Simulation summary

- Na2PtI6 (space group R-3), +1.5% uniaxial strain along [11-20]: rVV10 energy relative to the unstrained structure 0.454 meV/atom, axial stress under uniaxial loading (tensile positive) 0.279 GPa
- RbSrCO3F (space group P-6m2), +2% biaxial strain in the (10-10) plane: r²SCAN+D3(BJ)-ATM energy relative to the unstrained structure 3.987 meV/atom, average in-plane normal stress (+ tensile, − compressive) 1.849 GPa
- NaSbSe2 (space group R-3m), -1.5% biaxial strain in the (11-20) plane: Hartree-Fock energy relative to the unstrained structure 3.191 meV/atom, average in-plane normal stress (+ tensile, − compressive) -1.253 GPa
- NbPd2 (space group Immm), -3% biaxial strain in the (100) plane: PET-OMat-S (machine-learned potential) energy relative to the unstrained structure 24.86 meV/atom, average in-plane normal stress (+ tensile, − compressive) -7.845 GPa
- Cu2ZnSiSSe3 (space group Cm), -0.8% biaxial strain in the (001) plane: r²SCAN+D3(BJ) energy relative to the unstrained structure 0.753 meV/atom, average in-plane normal stress (+ tensile, − compressive) -0.757 GPa
- ScAlN2 (space group P4/mmm), +2.4% biaxial strain in the (001) plane: DFT-LDA energy relative to the unstrained structure 16.22 meV/atom, average in-plane normal stress (+ tensile, − compressive) 10.50 GPa
- Be2Zn2TeSe3 (space group Pm), +1% biaxial strain in the (100) plane: r2SCAN meta-GGA energy relative to the unstrained structure 1.924 meV/atom, average in-plane normal stress (+ tensile, − compressive) 1.425 GPa
- ZnTe (space group P6422), -1.6% uniaxial strain along [1-100]: bond-order (force field) (remark: doubtful: it relaxed to a cell whose proportions differ from the given one's by over 8%) energy relative to the unstrained structure 1.062 meV/atom, axial stress under uniaxial loading (tensile positive) -0.856 GPa
- SrZnCdF6 (space group P312), +2% biaxial strain in the (0001) plane, other dimensions held: DFT (PBEsol) energy relative to the unstrained structure 6.111 meV/atom, average in-plane normal stress (+ tensile, − compressive) 3.078 GPa
- Cs2O8IBr (space group I-4m2), +1% biaxial strain in the (001) plane: DFT (PBEsol) energy relative to the unstrained structure 0.349 meV/atom, average in-plane normal stress (+ tensile, − compressive) 0.257 GPa
- Cd2Si2PSbAs2 (space group C2), +2% uniaxial strain along [010], other dimensions held: mBEEF energy relative to the unstrained structure 2.689 meV/atom, axial stress under uniaxial loading (tensile positive) 1.966 GPa
- 2H-WSe2 (space group P63/mmc), +4.5% shear strain between [11-20] and [0001]: GFN1-xTB (tight binding) energy relative to the unstrained structure 1.883 meV/atom, shear stress σ_s 0.657 GPa
- CaSc2ZrO6 (space group R3), +1.2% shear strain between [11-20] and [0001]: DFT (PBEsol) energy relative to the unstrained structure 0.394 meV/atom, shear stress σ_s 0.855 GPa
- HgZnSSe (space group P3m1), +3% biaxial strain in the (0001) plane, other dimensions held: optPBE-vdW energy relative to the unstrained structure 13.45 meV/atom, average in-plane normal stress (+ tensile, − compressive) 2.742 GPa
- Mg3ZnO4 (space group Pm-3m), +2% biaxial strain in the (001) plane: revTPSS energy relative to the unstrained structure 5.924 meV/atom, average in-plane normal stress (+ tensile, − compressive) 5.635 GPa
- Sc2InAlN4 (space group Pm), +1% uniaxial strain along [010]: DFT (PBEsol) energy relative to the unstrained structure 0.553 meV/atom, axial stress under uniaxial loading (tensile positive) 1.310 GPa
- CdZn2SSe2 (space group Cm), +3% uniaxial strain along [100]: r2SCAN meta-GGA energy relative to the unstrained structure 5.561 meV/atom, axial stress under uniaxial loading (tensile positive) 2.552 GPa
- β-cristobalite SiO2 (space group I-42d), +2.4% shear strain between [110] and [001]: PET-OMat-S (machine-learned potential) energy relative to the unstrained structure 0.970 meV/atom, shear stress σ_s 0.781 GPa
- SnGeO2 (space group P4mm), -4.5% biaxial strain in the (001) plane: rVV10 energy relative to the unstrained structure 42.68 meV/atom, average in-plane normal stress (+ tensile, − compressive) -9.525 GPa
- Sn6Si3Ge (space group R3m), -1% uniaxial strain along [11-20]: DFT (PBEsol) energy relative to the unstrained structure 0.764 meV/atom, axial stress under uniaxial loading (tensile positive) -0.795 GPa
- Sn2GePb5 (space group Pm), +3% biaxial strain in the (001) plane: PET-OMat-S (machine-learned potential) energy relative to the unstrained structure 11.62 meV/atom, average in-plane normal stress (+ tensile, − compressive) 1.516 GPa
- Ag2ZnPbS4 (space group I-4), -1.5% biaxial strain in the (001) plane, other dimensions held: PET-OMat-S (machine-learned potential) energy relative to the unstrained structure 4.072 meV/atom, average in-plane normal stress (+ tensile, − compressive) -1.851 GPa
- Sr2PtH4 (space group I4/mmm), -1% biaxial strain in the (001) plane: DFT (PBEsol) energy relative to the unstrained structure 1.025 meV/atom, average in-plane normal stress (+ tensile, − compressive) -1.034 GPa
- Mg2Cd2HgTe5 (space group R3m), -2.4% biaxial strain in the (0001) plane: AM05 energy relative to the unstrained structure 8.895 meV/atom, average in-plane normal stress (+ tensile, − compressive) -1.731 GPa